Calculated properties

rev-vdW-DF2 gives N in place of one Ti atom 1.8 Å below the Si-terminated C54-TiSi2(111) surface (axes a < b < c, N relaxes off the site) (remark: the clean surface is partly reconstructed; metastable, as the impurity lies over 1 eV lower away from the site) a height of N above the clean surface's top atoms of -2.58 Å, a displacement of N from the lattice site of 1.46 Å, a distance from N to the nearest Si of 1.82 Å, a Bader charge of N of -2.09 e and a largest displacement of a host atom of 0.34 Å.

rev-vdW-DF2 predicts that atomic N on the Al-terminated θ-CuAl2(001) surface (the most weakly bound atom of an adsorbed layer of 9.6 N atoms/nm² (7 per cell), with the others left on the surface, most stable site) (remark: the layer reconstructs the surface, and other reconstructions may be lower; metastable, as a structure with another adatom moved lies lower) has a height of N above the clean surface's top atoms of 0.75 Å, a distance from N to the nearest Al of 1.90 Å, a distance from N to the nearest Cu of 2.09 Å, a distance from N to the nearest other N of the layer of 3.19 Å and a Bader charge of N of -2.14 e.

rev-vdW-DF2 predicts that subsurface interstitial N under the Si-terminated IrSi(011) surface (axes b < a < c, 1.3 N atoms/nm², most stable site up to 2.15 Å deep) has a height of N above the clean surface's top atoms of -2.48 Å, a distance from N to the nearest Si of 1.73 Å, a distance from N to the nearest Ir of 2.02 Å and a Bader charge of N of -1.25 e.

rev-vdW-DF2 gives the transition state for diffusion of N into the W(110) surface (1.8 N atoms/nm², between its most stable site on the surface and that up to 2.15 Å deep) a height of N above the clean surface's top atoms of -0.42 Å, a distance from N to the nearest W of 1.95 Å and a Bader charge of N of -1.42 e.

rev-vdW-DF2 gives N in place of one Pt atom 1.0 Å below the Si-terminated PtSi(011) surface (axes b < a < c, N relaxes off the site) a height of N above the clean surface's top atoms of 0.76 Å, a displacement of N from the lattice site of 1.90 Å, a distance from N to the nearest Si of 1.70 Å, a Bader charge of N of -1.92 e and a largest displacement of a host atom of 1.01 Å.

rev-vdW-DF2 gives the transition state for N penetration into the Si-terminated ZrSi2(021) surface (axes c < a < b, 1.6 N atoms/nm², between its most stable site on the surface and that up to 2.58 Å deep) a height of N above the clean surface's top atoms of -0.10 Å, a distance from N to the nearest Si of 1.74 Å and a Bader charge of N of -1.74 e.

rev-vdW-DF2 predicts that N absorbed interstitially just beneath the NiSi(111) surface with Ni/Si termination (axes b < a < c, the most weakly bound atom of an adsorbed layer of 10.4 N atoms/nm² (8 per cell), with the others left on the surface, most stable site 2.15 to 4.3 Å deep) has a height of N above the clean surface's top atoms of -4.15 Å, a distance from N to the nearest Si of 1.74 Å, a distance from N to the nearest Ni of 1.95 Å, a distance from N to the nearest other N of the layer of 4.91 Å and a Bader charge of N of -1.83 e.

rev-vdW-DF2 predicts that the transition state of nitrogen in-diffusion at the (111) surface of platinum (the most weakly bound atom of an adsorbed layer of 4.2 N atoms/nm² (2 per cell), with the others left on the surface, between its most stable site on the surface and that up to 2.15 Å deep) has a height of N above the clean surface's top atoms of 0.20 Å, a distance from N to the nearest Pt of 1.88 Å, a distance from N to the nearest other N of the layer of 4.37 Å and a Bader charge of N of -0.63 e.

rev-vdW-DF2 gives the transition state of nitrogen in-diffusion at the (110) surface of molybdenum (the most weakly bound atom of an adsorbed layer of 10.7 N atoms/nm² (6 per cell), with the others left on the surface, between its most stable site on the surface and that up to 2.15 Å deep) (remark: the saddle leads to a state with another adatom moved) a height of N above the clean surface's top atoms of -0.82 Å, a distance from N to the nearest Mo of 2.00 Å, a distance from N to the nearest other N of the layer of 2.63 Å and a Bader charge of N of -1.32 e.

rev-vdW-DF2 predicts that subsurface N interstitial at the Si-terminated TaSi2(10-12) surface (1.0 N atoms/nm², most stable site up to 2.15 Å deep) has a height of N above the clean surface's top atoms of -1.40 Å, a distance from N to the nearest Si of 1.75 Å, a distance from N to the nearest Ta of 2.17 Å and a Bader charge of N of -2.07 e.

rev-vdW-DF2 predicts that atomic N on the Al-terminated RuAl(100) surface (1.4 N atoms/nm², most stable site) has a height of N above the clean surface's top atoms of 0.77 Å, a distance from N to the nearest Al of 2.05 Å, a distance from N to the nearest Ru of 2.34 Å and a Bader charge of N of -2.13 e.

rev-vdW-DF2 predicts that Rh(100) with one top-layer Rh atom replaced by N (N relaxes off the site) has a height of N above the clean surface's top atoms of 0.22 Å, a displacement of N from the lattice site of 2.04 Å, a distance from N to the nearest Rh of 1.92 Å, a Bader charge of N of -0.75 e and a largest displacement of a host atom of 0.16 Å.

rev-vdW-DF2 predicts that N in place of one Al atom 4.4 Å below the Al/Ir-terminated IrAl(110) surface (N relaxes off the site) has a height of N above the clean surface's top atoms of -3.29 Å, a displacement of N from the lattice site of 1.60 Å, a distance from N to the nearest Al of 1.82 Å, a distance from N to the nearest Ir of 2.08 Å, a Bader charge of N of -1.22 e and a largest displacement of a host atom of 0.41 Å.

rev-vdW-DF2 gives N in place of one Si atom in the top plane of the Si-terminated NiSi2(111) surface (N relaxes off the site) a height of N above the clean surface's top atoms of -0.78 Å, a displacement of N from the lattice site of 0.94 Å, a distance from N to the nearest Si of 1.82 Å, a distance from N to the nearest Ni of 2.06 Å, a Bader charge of N of -1.72 e and a largest displacement of a host atom of 0.63 Å.

rev-vdW-DF2 gives the transition state for diffusion of N into the Cu(111) surface (2.0 N atoms/nm², between its most stable site on the surface and that up to 2.15 Å deep) a height of N above the clean surface's top atoms of 0.10 Å, a distance from N to the nearest Cu of 1.77 Å and a Bader charge of N of -0.98 e.

rev-vdW-DF2 gives atomic N on the Si-terminated MnP-type RhSi(011) surface (axes b < a < c, 1.3 N atoms/nm², most stable site) a height of N above the clean surface's top atoms of 0.88 Å, a distance from N to the nearest Si of 1.80 Å, a distance from N to the nearest Rh of 2.21 Å and a Bader charge of N of -1.58 e.